At the r2SCAN+rVV10 level, HfO2 in space group Pca2₁ (No. 29) ((111) film at -3% biaxial strain) shows an average effective coordination number of Hf of 6.8, a mean bond length around Hf of 2.109 Å, an average effective coordination number of O of 3.4 and a mean bond length around O of 2.107 Å.